| Crystal | System | Method | Remark | (0/2-) charge transition level below the CBM [eV] |
|---|---|---|---|---|
| oxygen interstitial (O_i) in a-InGaZnO$_{4}$ quenched at a rate of 270 K/ps | mean over sites | r²SCAN | a learned potential made the glass; not checked against measurements, and a related check on crystals missed; the RPA puts such levels lower in energy | 0.89 |